Simulation summary

r²SCAN gives MnHgF2 (C2/m) (+3% biaxial strain in the (001) plane) a calculated energy band gap of 0.9 eV. r2SCAN+SOC gives LiAcFeH6 (P3m1) (uniaxial strain ∥ [0001]: -1.5%, transverse dimensions constant) a calculated energy band gap of 1.1 eV. HSE predicts that BaAgBr6 (C2/m) has a calculated energy band gap of 0.0 eV. evGW0@r2SCAN gives ZrPtS4 (P2/m) ([001] axis strained uniaxially by -0.5%) a calculated energy band gap of 1.7 eV. GGA-PBEsol predicts that MgHfNbAg (P4mm) has a calculated energy band gap of 0.0 eV. HSE gives PdCu2Al3 (P4/mmm) ((001)-plane biaxial strain: +1.6%) a calculated energy band gap of 0.0 eV. PBEsol+D3 gives titanite-type CaGe2O5 (C2/c) (-2.4% biaxial strain in the (100) plane) a calculated energy band gap of 3.0 eV. HSE predicts that Ba6Bi3Se2 (I4/mmm) has a calculated energy band gap of 0.0 eV. HSE predicts that CuIrNiAl (Pmmm) has a calculated energy band gap of 0.0 eV. DFT-LDA predicts that LuNiGa5 (P4/mmm) ((001)-plane biaxial strain: +4.5%) has a calculated energy band gap of 0.0 eV. HSE gives SnGe5Pb2 (Pmm2) ([001] axis strained uniaxially by -2.25%) a calculated energy band gap of 0.0 eV. HSE gives NaGaAsH (P63mc) (on the lattice of NaGaPH) a calculated energy band gap of 2.2 eV. HSE predicts that Co2PdSe4 (P1) (P1-type ordering) has a calculated energy band gap of 0.0 eV. GGA-PBEsol predicts that PdTl2F6 (P-3m1) has a calculated energy band gap of 1.6 eV. DFT-LDA gives zirconium(IV) molybdate (ZrMo2O8) (P-3m1) ([1-100] axis strained uniaxially by +2%) a calculated energy band gap of 3.1 eV. PBE0 predicts that CdHg3Se4 (R3m) has a calculated energy band gap of 0.5 eV. WC gives cubic lead scandium tantalum oxide (Fm-3m) a calculated energy band gap of 2.5 eV. PBEsol+DMFT predicts that VAu4 (C2/m) (-2.4% equibiaxial strain in (001), other strain components zero) has a calculated energy band gap of 0.0 eV. r2SCAN0 gives SrAuO2 (C2/m) ([010] axis strained uniaxially by -0.5%) a calculated energy band gap of 3.9 eV. rev-vdW-DF2 predicts that Zr4SnTe10 (C2/m) has a calculated energy band gap of 0.0 eV. TASK predicts that C6H5ClN2 (P-1) has a calculated energy band gap of 2.8 eV. r²SCAN predicts that Sc2Ga3 (Immm) ((100)-plane biaxial strain: +1.5%) has a calculated energy band gap of 0.0 eV. rSCAN gives SrAgBi (P-6m2) a calculated energy band gap of 0.0 eV. HSE06+D3(BJ) gives InNbS3 (P21/m) a calculated energy band gap of 0.0 eV.